AlLiCs₂Cl₆ (space group #164) | r²SCAN+rVV10 | crystallographic density Dx 3.26 g/cc | energy relative to competing phases -18 meV per atom | cohesive energy (E_coh) 3.68 eV/atom
Si: silicon with 3 N and 1 Si added, in charge state +1, structure c74f3f | Our DFT code (PBEsol) | net change in energy since the start -0.17 eV
LaNdThAl6 (space group P6mm) | r2SCAN | formation energy per atom -0.51 eV/atom
Pb₂TlCl₂F₅ (space group #12) | r2SCAN | r2SCAN electronic dielectric constant 4.10
RhLaGe (space group #14) | r2SCAN | total magnetic moment per atom 0.00 μ_B/atom
ordered PdSn₀.₅Ge₀.₅ (space group #11) | r2SCAN | crystallographic density Dx 9.37 g/cc | energy relative to competing phases 16 meV per atom | cohesive energy (E_coh) 4.28 eV/atom | DOS(EF) 0.30 per eV per atom
Ba2PtAg (space group P21/m) | r2SCAN | crystallographic density Dx 7.39 g/cc | energy relative to competing phases 23 meV per atom | cohesive energy (E_coh) 3.74 eV/atom | DOS(EF) 0.56 per eV per atom
Si with 5.7×10¹⁴ cm⁻³ As at +0.11% strain | VASP (PBEsol) (remark: the next with an even envelope) | energy difference between the ground state and the next level 5.94 meV
PdGeP (space group #198) | r2SCAN | crystallographic density Dx 6.76 g/cc | energy relative to competing phases 187 meV per atom | cohesive energy (E_coh) 3.99 eV/atom | DOS(EF) 0.65 per eV per atom
Hf15NbNi16Sn16 (space group I-43m) | r2SCAN | calculated electronic band gap 0.00 eV
Ir₂BaB₂H (space group #123) | r2SCAN | total magnetic moment per atom 0.00 μ_B/atom
IrLiSe₂ (space group #164) | r2SCAN | formation energy per atom -0.76 eV/atom
Li4Sc5Po6Te4 (space group P-3m1) | r²SCAN+rVV10 | DOS(EF) 0.178 per eV per atom
Ru₃ThB₂ (space group #191) | r²SCAN+rVV10 | total magnetic moment per atom 0.00 μ_B/atom
Co5Ir3P4 (space group P-42m) | PBE | formation energy per atom -0.47 eV/atom
hcp Pb (space group #194) | r2SCAN | formation energy per atom 0.01 eV/atom
HfO₂ structure no. 627913 (polar orthorhombic, atoms inserted: 1 Al, 1 La and 1 O, atoms removed: 2 Hf, defect charge: −2) | r2SCAN | net change in energy since the start -0.56 eV
Ni3Tl2S2 (space group R-3m) | PBE | total magnetic moment per atom 0.00 μ_B/atom
GaCs₃F₆ (space group #12) | r2SCAN | total magnetic moment per atom 0.00 μ_B/atom
Zn₃S₂F₂ (space group #119), start: r²SCAN | G0W0@r²SCAN | minimum direct G0W0 band gap (r2SCAN starting point) 4.24 eV | G₀W₀/r²SCAN gap difference Eg(direct) − Eg(fundamental) 0.00 eV
AgCuAl2Te4 (space group I-4) | HSE06+D3 | calculated minimum direct energy gap 2.32 eV | crystallographic density Dx 5.51 g/cc | energy relative to competing phases 6 meV per atom
Ra₃NaSbO₆ (space group #167) | r2SCAN | crystallographic density Dx 7.83 g/cc | energy relative to competing phases -105 meV per atom | cohesive energy (E_coh) 4.68 eV/atom
Ba₃Se₂F₂ (space group #166) | r²SCAN+rVV10 | formation energy per atom -3.15 eV/atom
GaAs: GaAs with 2 N and 1 O added, and 1 As removed, in charge state +1, structure ba652e | Our DFT code (PBEsol) | net change in energy since the start -0.93 eV
Sn₂Rh₂Sb (space group #194) | a learned potential, on a structure that the potential relaxed and DFT didn't | V_MLIP (MLIP-relaxed geometry, not DFT-relaxed) 19.90 A^3/atom | E_f (MLIP energy and geometry, not DFT-relaxed) -0.464 eV/atom | MLP-predicted formation energy with respect to competing phases for a structure relaxed by the MLP only, without DFT 74 meV per atom
Si dimer terminated by Br on the left atom and NH₂ on the right at a strain of −1% | PBE | steric and strain contribution to the energy -0.02 eV per dimer | ionization energy 4.68 eV
La2S3 (space group Pnma) | r²SCAN+rVV10 | formation energy per atom -2.54 eV/atom; vs measured: formation enthalpy = -1184.1 kJ/mol (rhomb, 298 K)
TiInSeBr₅ (space group #10) | r²SCAN+rVV10 | crystallographic density Dx 4.54 g/cc | energy relative to competing phases 22 meV per atom | cohesive energy (E_coh) 3.35 eV/atom
Li5O2Cl (space group Imm2) | r2SCAN | average volume per atom 10.7 A^3/atom
(103)-oriented Pd₂BaLi₂ surface (space group #139) | r2SCAN | surface energy γ 0.66 J/m2
Sn₅Nb₂ (space group #2) | r2SCAN | average volume per atom 23.1 A^3/atom
GeS (space group #29) | r²SCAN+D4 | formation energy per atom -0.23 eV/atom; vs measured: GeS (Pnma): formation enthalpy = -69 kJ/mol, or -0.358 eV/atom (298 K)